First-principles data

* Rh₆Sn₄B [No. 194], at the r2SCAN equilibrium geometry: PBEsol + Boltzmann transport with a constant mean free path (remark: the same calculation in r2SCAN missed its lab check; a component's sign depends on the scattering that is assumed; so anisotropic that a polycrystal's value can lie far from the mean) normal Hall coefficient at 295 K (low field along a, negative for n-type conduction) 8.88 ×10⁻¹⁰ m³/C, low-field ordinary Hall coeff. (295 K, B ∥ c, n-type negative) 1.41 ×10⁻¹⁰ m³/C, direction-averaged ordinary low-field Hall coefficient R_H at 295 K (negative for electrons) 6.39 ×10⁻¹⁰ m³/C
* Cr₂B [No. 140], at the r2SCAN equilibrium geometry: HSE06 + Boltzmann transport with a constant relaxation time (remark: the same calculation in r2SCAN missed its lab check on Hall coefficients for a constant mean free path; the lattice has imaginary phonons at 295 K in one or more functionals; a component's sign depends on the scattering that is assumed; so anisotropic that a polycrystal's value can lie far from the mean) normal Hall coefficient at 295 K (low field along a, negative for n-type conduction) -3.72 ×10⁻¹⁰ m³/C, low-field ordinary Hall coeff. (295 K, B ∥ c, n-type negative) -4.48 ×10⁻¹⁰ m³/C, direction-averaged ordinary low-field Hall coefficient R_H at 295 K (negative for electrons) -3.98 ×10⁻¹⁰ m³/C
* ZrTe₃ [No. 11], r2SCAN-optimized geometry with lattice parameters b < a < c: r²SCAN with spin–orbit coupling + Boltzmann transport with a constant mean free path (remark: the same calculation in r2SCAN missed its lab check; without dispersion, so weakly bound layers or chains may lie too far apart; a component's sign depends on the scattering that is assumed; so anisotropic that a polycrystal's value can lie far from the mean; numerically unsure, as it hardly conducts in one direction) direction-averaged ordinary low-field Hall coefficient R_H at 295 K (negative for electrons) -15.0 ×10⁻¹⁰ m³/C
* B20 CoSi [No. 198], at the r2SCAN equilibrium geometry: PBEsol + Boltzmann transport with a constant mean free path (remark: the same calculation in r2SCAN missed its lab check; may not be converged) normal Hall coefficient at 295 K (low field, negative for n-type conduction) -8.76 ×10⁻¹⁰ m³/C
* palladinite (PdO), at the r2SCAN equilibrium geometry: r²SCAN + Boltzmann transport with a constant mean free path (remark: this method missed its lab check; it has a gap, or nearly one, in some functional, so may be no metal; the mean Hall coefficient's sign depends on the scattering that is assumed; the bands' parts of the mean Hall coefficient nearly cancel, so unequal scattering could change even its sign) normal Hall coefficient at 295 K (low field along a, negative for n-type conduction) -6.29 ×10⁻¹⁰ m³/C, low-field ordinary Hall coeff. (295 K, B ∥ c, n-type negative) 16.9 ×10⁻¹⁰ m³/C, direction-averaged ordinary low-field Hall coefficient R_H at 295 K (negative for electrons) 1.46 ×10⁻¹⁰ m³/C
* C15b AuBe₅, at the r2SCAN equilibrium geometry: LAK + Boltzmann transport with a constant relaxation time (remark: the same calculation in r2SCAN missed its lab check on Hall coefficients for a constant mean free path) normal Hall coefficient at 295 K (low field, negative for n-type conduction) -1.20 ×10⁻¹⁰ m³/C
* Hf₂Ag [No. 139], at the r2SCAN equilibrium geometry: r²SCAN + Boltzmann transport with a constant relaxation time (remark: this method missed its lab check on Hall coefficients for a constant mean free path) normal Hall coefficient at 295 K (low field along a, negative for n-type conduction) 7.58 ×10⁻¹⁰ m³/C, low-field ordinary Hall coeff. (295 K, B ∥ c, n-type negative) 2.58 ×10⁻¹⁰ m³/C, direction-averaged ordinary low-field Hall coefficient R_H at 295 K (negative for electrons) 5.92 ×10⁻¹⁰ m³/C
* LaNiSn₂ [No. 63], after r2SCAN structural relaxation, unit cell with a < c < b: r²SCAN with spin–orbit coupling + Boltzmann transport with a constant mean free path (remark: the same calculation in r2SCAN missed its lab check) normal Hall coefficient at 295 K (low field along a, negative for n-type conduction) 6.95 ×10⁻¹⁰ m³/C, ordinary R_H (B ∥ b, B → 0, 295 K) 2.27 ×10⁻¹⁰ m³/C, low-field ordinary Hall coeff. (295 K, B ∥ c, n-type negative) 0.408 ×10⁻¹⁰ m³/C, direction-averaged ordinary low-field Hall coefficient R_H at 295 K (negative for electrons) 3.21 ×10⁻¹⁰ m³/C
* LaAu [No. 63], after r2SCAN structural relaxation, unit cell with a < c < b: PBEsol + Boltzmann transport with a constant relaxation time (remark: the same calculation in r2SCAN missed its lab check on Hall coefficients for a constant mean free path; the mean Hall coefficient's sign depends on the scattering that is assumed) normal Hall coefficient at 295 K (low field along a, negative for n-type conduction) -2.76 ×10⁻¹⁰ m³/C, ordinary R_H (B ∥ b, B → 0, 295 K) -2.87 ×10⁻¹⁰ m³/C, low-field ordinary Hall coeff. (295 K, B ∥ c, n-type negative) -2.06 ×10⁻¹⁰ m³/C, direction-averaged ordinary low-field Hall coefficient R_H at 295 K (negative for electrons) -2.56 ×10⁻¹⁰ m³/C
* BiPtSe [P213], r2SCAN structure: HSE06 + Boltzmann transport with a constant mean free path (remark: the same calculation in r2SCAN missed its lab check; the mean Hall coefficient's sign depends on the scattering that is assumed) normal Hall coefficient at 295 K (low field, negative for n-type conduction) 2.95 ×10⁻¹⁰ m³/C
* Li3Au [Fm-3m], r2SCAN structure: r²SCAN with spin–orbit coupling + Boltzmann transport with a constant relaxation time (remark: the same calculation in r2SCAN missed its lab check on Hall coefficients for a constant mean free path; the lattice has imaginary phonons at 295 K in one or more functionals; the mean Hall coefficient's sign depends on the scattering that is assumed) normal Hall coefficient at 295 K (low field, negative for n-type conduction) 0.811 ×10⁻¹⁰ m³/C
* CaAg₂ [No. 74], relaxed using the r2SCAN functional, a the shortest axis and c the longest: PBEsol + Boltzmann transport with a constant relaxation time (remark: the same calculation in r2SCAN missed its lab check on Hall coefficients for a constant mean free path) normal Hall coefficient at 295 K (low field along a, negative for n-type conduction) -4.60 ×10⁻¹⁰ m³/C, ordinary R_H (B ∥ b, B → 0, 295 K) -1.97 ×10⁻¹⁰ m³/C, low-field ordinary Hall coeff. (295 K, B ∥ c, n-type negative) -1.87 ×10⁻¹⁰ m³/C, direction-averaged ordinary low-field Hall coefficient R_H at 295 K (negative for electrons) -2.81 ×10⁻¹⁰ m³/C
* CuS₂ [No. 58], r²SCAN geometry, c < a < b setting: PBEsol + Boltzmann transport with a constant mean free path (remark: the same calculation in r2SCAN missed its lab check) normal Hall coefficient at 295 K (low field along a, negative for n-type conduction) 1.10 ×10⁻¹⁰ m³/C, ordinary R_H (B ∥ b, B → 0, 295 K) 1.73 ×10⁻¹⁰ m³/C, low-field ordinary Hall coeff. (295 K, B ∥ c, n-type negative) 2.27 ×10⁻¹⁰ m³/C, direction-averaged ordinary low-field Hall coefficient R_H at 295 K (negative for electrons) 1.70 ×10⁻¹⁰ m³/C
* B2 TiRu [Pm-3m], r2SCAN structure: r²SCAN + Boltzmann transport with a constant mean free path (remark: this method missed its lab check; the bands' parts of the mean Hall coefficient nearly cancel, so unequal scattering could change even its sign) normal Hall coefficient at 295 K (low field, negative for n-type conduction) 2.21 ×10⁻¹⁰ m³/C
* HgTaS₂ [No. 166], at the r2SCAN equilibrium geometry: LAK + Boltzmann transport with a constant relaxation time (remark: the same calculation in r2SCAN missed its lab check on Hall coefficients for a constant mean free path; without dispersion, so weakly bound layers or chains may lie too far apart; the lattice has imaginary phonons at 295 K in one or more functionals; so anisotropic that a polycrystal's value can lie far from the mean) normal Hall coefficient at 295 K (low field along a, negative for n-type conduction) -2.25 ×10⁻¹⁰ m³/C, low-field ordinary Hall coeff. (295 K, B ∥ c, n-type negative) -2.84 ×10⁻¹⁰ m³/C, direction-averaged ordinary low-field Hall coefficient R_H at 295 K (negative for electrons) -2.44 ×10⁻¹⁰ m³/C
* BaPd2P2 [P4/mmm], r2SCAN structure: HSE06 + Boltzmann transport with a constant mean free path (remark: the same calculation in r2SCAN missed its lab check; so anisotropic that a polycrystal's value can lie far from the mean) normal Hall coefficient at 295 K (low field along a, negative for n-type conduction) 3.04 ×10⁻¹⁰ m³/C, low-field ordinary Hall coeff. (295 K, B ∥ c, n-type negative) -1.37 ×10⁻¹⁰ m³/C, direction-averaged ordinary low-field Hall coefficient R_H at 295 K (negative for electrons) 1.57 ×10⁻¹⁰ m³/C